According to r2SCAN+rVV10, Ba3NbSbAs2O (space group Pnma) has a volume of 33.3 Å³/atom. At the r2SCAN+D4 level, GaAlCl4 (space group I-42m) shows a net magnetic moment of 0.00 μB/atom. According to DFT (r2SCAN), Tl2Pd5Se6 (space group P-3m1) has a net magnetic moment of 0.00 μB/atom. At the phonons alone in r2SCAN, at 300 K level, PtSc2N2 (space group I4/mmm) shows a mean free path of electrons at 300 K in r2SCAN of 45.2 nm. At the DFT (PBEsol) level, Ac3InN (space group Pm-3m) shows a density of 9.15 g/cm³ and a states at Fermi level of 0.47 per eV per atom. According to r2SCAN+rVV10, BeScI (space group P-3m1) has a density of 4.37 g/cm³ and a cohesive energy of 3.87 eV/atom. According to DFT (r2SCAN), CaHgCl4 (space group P21/c) has a density of 3.74 g/cm³, an energy above competing phases of 33 meV/atom and a cohesive energy of 3.02 eV/atom. At the r2SCAN+rVV10 level, Bi2Te3 (space group P-3m1) shows a density of 7.46 g/cm³, an energy above competing phases of -59 meV/atom and a cohesive energy of 2.79 eV/atom. In the lab, Bi2Te3 (R-3m) shows a cohesive energy of 2.34 eV per atom (heats of formation). In the lab, Bi2Te3 (tetradymite, R-3m) shows a density of 7.73 g/cm³. According to DFT (PBE), LiRhPd2Bi2 (space group P-3m1) has a formation energy of -0.25 eV/atom. According to r2SCAN+rVV10, Lu2Cd3Sn3 (space group R-3m) has a width of the hyperbolic range of photon energy of 0.00 eV, a chroma C* of 4, a lightness L* of 88, a redness a* of -1, a yellowness b* of 4 and a least plasma energy over polarisations of 4.75 eV. At the linear response in PBEsol level, maslovite (BiPtTe) shows an electron-phonon coupling λ of 0.55. According to DFT (PBEsol), PdPtCd2 (space group P4/mmm) has a phonon-limited resistivity at 300 K of 3.4 μΩ cm. According to DFT (r2SCAN), AlIrS (space group P213) has a formation energy of -0.30 eV/atom. At the hybrid DFT (HSE06) level, R-Nb2O5 shows a computed least direct gap of 4.43 eV. As measured, Nb2O5 (orthorhombic, Pbam) has a band gap of 3.5 eV. At the hybrid DFT (HSE06) level, RbGe3As3 (space group Pnma) shows a computed least direct gap of 1.30 eV. At the DFT (r2SCAN) level, ZnSiSbAs (space group Cc) shows a formation energy of -0.13 eV/atom. At the vdW-DF3-opt2 level, GaCl (space group Fm-3m) shows a density of 3.22 g/cm³. According to r2SCAN, of the electrons alone, at long wavelengths, Cs4KLiGa2F12 (space group R-3m) has a refractive index of 1.482 and a birefringence of 0.007. According to r2SCAN+rVV10, BaTc3As3 (space group P63/m) has a density of 7.26 g/cm³, an energy above competing phases of -98 meV/atom, a cohesive energy of 5.12 eV/atom and a states at Fermi level of 0.78 per eV per atom. According to DFT (r2SCAN), TlLaGeS4 (space group P21) has a formation energy of -1.24 eV/atom. According to r2SCAN+rVV10, Ba4AsNTe (space group I4mm) has a volume of 34.4 Å³/atom. At the DFT (r2SCAN) level, NbW (space group Pm-3m) shows a formation energy of -0.03 eV/atom. According to DFT (r2SCAN), PdP2 (space group R-3) has a volume of 18.4 Å³/atom. At the DFT (r2SCAN) level, Dy5S6 (space group C2/m) shows a volume of 22.6 Å³/atom. According to an optimally tuned hybrid (PBE-based, with a spin-orbit correction), La3Cu3P4 (space group I-43d) has a computed excess of the least direct gap over the band gap, by the optimally tuned hybrid of 0.00 eV. According to isotropic Eliashberg theory in PBEsol, YPt2B2C (space group I4/mmm) has a superconducting temperature by isotropic Eliashberg theory of 16.0 K. Experimentally, it has a superconducting temperature of 10 K (LuNi2B2C type). At the DFT (r2SCAN) level, InTi4N3 (space group P-6m2) shows a density of 6.12 g/cm³, an energy above competing phases of 7 meV/atom, a cohesive energy of 6.02 eV/atom and a states at Fermi level of 0.21 per eV per atom. At the DFT (r2SCAN) level, MnRh2H (space group I-4m2) shows a net magnetic moment of 0.00 μB/atom. At the hybrid DFT (HSE06) level, TlVO2(SeO3) (space group Pna21) shows a computed band gap of 3.51 eV. According to r2SCAN, from the Fermi surface, CaZrO2 (space group R-3m) has a mean plasma frequency of 4.29 eV. According to DFT (r2SCAN), HgIn2S4 thiospinel has a density of 5.66 g/cm³, an energy above competing phases of -27 meV/atom and a cohesive energy of 3.08 eV/atom. Measurements on HgIn2S4 (Fd-3m) find a density of 5.79 g/cm³ (spinel, directly measured density). According to r2SCAN+rVV10, K2RuONI5 (space group Pnma) has a net magnetic moment of 0.00 μB/atom.